Calculated properties

Within hybrid DFT (HSE06), Ge incorporated on the Si sublattice complexed with S incorporated on the O sublattice in alpha-quartz O2Si (remark: the host may rearrange around Ge_Si–S_O(-2)) is found to have a binding energy (positive if they attract) (Fermi level at the conduction band's bottom) of 1.92 eV. As on Si's site next to interstitial Si in diamond cubic Si (Fd-3m) was studied in hybrid DFT (HSE06), where its binding energy (positive if they attract) (As_Si(+1) + Si_i(+2) → As_Si–Si_i(+3)) equals -0.74 eV and its binding energy (positive if they attract) (As_Si(+1) + Si_i(0) → As_Si–Si_i(+1)) equals 0.26 eV. Sc on Ga's site next to interstitial Be in wurtzite GaN (P63mc) was studied in DFT (r2SCAN), where its binding energy (positive if they attract) (Sc_Ga(0) + Be_i(+2) → Sc_Ga–Be_i(+2)) equals 0.44 eV. Within hybrid DFT (HSE06), Hf incorporated on the Si sublattice complexed with an O interstitial in β-N4Si3 (P63/m) (remark: the host may rearrange around O_i(-2)) is found to have a binding energy (positive if they attract) (Fermi level at mid-gap) of 1.29 eV. W on Hf's site next to a vacancy of Zr in HfZrO4 (Pc) (an ordered alloy) was studied in PBE0 (remark: the host may rearrange around W_Hf–v_Zr(+1); the host may rearrange around v_Zr(-1); v_Zr can rearrange into a lower defect; a level of W_Hf–v_Zr may be missing), where its binding energy (positive if they attract) (W_Hf(+2) + v_Zr(-1) → W_Hf–v_Zr(+1)) equals 0.93 eV. Ag incorporated on the Zn sublattice complexed with S incorporated on the O sublattice in OZn was studied in hybrid DFT (HSE06) (remark: the host may rearrange around S_O(+2)), where its binding energy (positive if they attract) (Ag_Zn(+1) + S_O(+2) → Ag_Zn–S_O(+3)) equals 2.39 eV. La on Al's site next to interstitial Cu in α-Al2O3 (R-3c) was studied in DFT (r2SCAN) (remark: the host may rearrange around La_Al–Cu_i(-1); the host may rearrange around Cu_i(-1)), where its binding energy (positive if they attract) (La_Al(0) + Cu_i(-1) → La_Al–Cu_i(-1)) equals 0.84 eV. Al incorporated on the Hf sublattice complexed with Ta incorporated on the Hf sublattice in HfO2 (Pca21) was studied in hybrid DFT (HSE06) (remark: some electrons of Al_Hf–Ta_Hf(-3) may be the host's own), where its binding energy (positive if they attract) (Al_Hf(-1) + Ta_Hf(-2) → Al_Hf–Ta_Hf(-3)) equals -0.04 eV.